Computed values

We ran ωB97M-V without VV10//ωB97X-D3(BJ) on gaseous MoCl5(AsH3) (name: (arsine)pentachloromolybdenum) and found that its electric dipole moment is 2.91 D. We ran ωB97M-V/SMD//B3LYP-D4 on Si(OH)$_{3}$-SiH$_{2}$CH$_{3}$(aq) (bond at the dash intact, prior to any attack) and found that its bond order (Wiberg) of the Si–Si linkage to the departing fragment is 0.89, its IAO atomic charge at the Si centre is 1.54 e, its IAO partial charge of the leaving silicon atom is 0.54 e, its energy of the highest occupied molecular orbital is -9.829 eV and its LUMO energy (may be a diffuse state) is 0.743 eV. We ran GGA-PBEsol on monoclinic gallium sesquioxide [C2/m] (isostructural with β-Ga2O3, b < c < a setting, β = 104°, uniaxial deformation normal to (100) without Poisson relaxation) (remark: not checked against measurements; in r2SCAN an instability sets in before the peak) and found that its uniaxial-strain ideal strength σ$_{ideal}$ at the first Cauchy stress maximum is 13.7 GPa and its engineering tensile strain at peak stress is 9.0 %. When Be at the C position in 3C-carborundum is calculated with DD-RSH-CAM, the acceptor ionization energy (0/-) is 1.85 eV and the (0/-) defect level below the bottom of the conduction band is 0.59 eV. When SiC (6H, P63mc) is measured, the defect level above the valence band is 0.6 eV (for Be, acceptor, deep Be centres with adjacent C vacancy). When SiC (phase not stated) is measured, the defect level above the valence band is 0.6 eV (3e+17 carriers per cm³, for Be, 100 to 400 K, acceptor, electrical measurements). We ran LC-ωPBE-D3(BJ)/SMD//B3LYP-D4 with no outer waters on the ligand substitution [Al(H$_{2}$O)$_{6}$]³⁺ + CO$_{3}$²⁻ → [Al(HCO$_{3}$)(OH)(H$_{2}$O)$_{4}$]⁺ + H$_{2}$O in water (ligand, in any protonation state: carbonate) (remark: the same calculation in ωB97M-V/SMD missed its lab check; the method's mean absolute error on like measurements is 8.8 log units) and found that its lg K for complex formation at 25 °C is 28.9. When the gas-phase reaction SiHF3 → SiF3 + H is calculated with ωB97M-V//PBE0-D3(BJ), the bond strength as the dissociation enthalpy at T = 298 K is 422.1 kJ/mol, the free energy change ΔG for the reaction at 298 K, 1 bar is 386 kJ/mol, the free energy change ΔG for the reaction at 500 K, 1 bar is 361 kJ/mol and the free energy change ΔG for the reaction at 700 K, 1 bar is 336 kJ/mol. When the gas-phase ligand exchange Cu(dmap)2 + Si2H6 → CuH(dmap) + CH3N(CH3)CH2CH(CH3)OSiH2SiH3 (dmap: 1-dimethylamino-2-propoxide) is calculated with ωB97X-D3(BJ), the molar reaction entropy Δ$_{r}$S at T = 298 K and p = 1 bar is 33.8 J/(mol K) and the reaction zero-point energy change ΔE$_{ZPE}$ is 1.9 kJ/mol. We ran detailed balance with unit sticking on optB88-vdW//rev-vdW-DF2 on the cyclic adsorbate cyclo[CH$_{2}$CH$_{2}$CH$_{2}$CH$_{2}$CH$_{2}$] on an Ir(111) slab (remark: the same calculation in rev-vdW-DF2 missed its lab check on binding energies) and found that its lg(k$_{des}$/s⁻¹) at T = 200 °C is 8.8, its lg(k$_{des}$/s⁻¹) at T = 300 °C is 10.1 and its lg(k$_{des}$/s⁻¹) at T = 400 °C is 10.9. We ran ωB97M(2)//PBE0-D3(BJ) on the gas-phase reaction ZnCl(OEt) → ZnHCl + MeCHO (remark: not checked against measurements) and found that its ΔH‡_298K for a single step is 144.7 kJ/mol. When hexagonal Li$_{5}$Ni$_{3}$N$_{3}$ [P-62m] is calculated with GGA-PBEsol, the lattice parameter a is 6.4488 Å and the unit-cell edge length c is 3.4331 Å. We ran a collision-limit estimate on ωB97M(2)//PBE0-D3(BJ) on the gas-phase reaction Cu(mmp)2 → Cu(mmp) + mmp (mmp: 1-methoxy-2-methyl-2-propoxo) (remark: not checked against measurements) and found that its common logarithm of an upper bound on the high-pressure-limit rate constant in s⁻¹ at 200 °C is -13.8, its common logarithm of an upper bound on the high-pressure-limit rate constant in s⁻¹ at 300 °C is -7.7 and its common logarithm of an upper bound on the high-pressure-limit rate constant in s⁻¹ at 400 °C is -3.3. When the reaction Hdmap* → dmap* + H* on Si-terminated NiSi2(111) (Hdmap: 1-dimethylamino-2-propanol, dmap: 1-dimethylamino-2-propoxide) is calculated with optB88-vdW//rev-vdW-DF2 (remark: not checked against measurements), the Δ$_{r}$E for separately adsorbed species is -1.18 eV.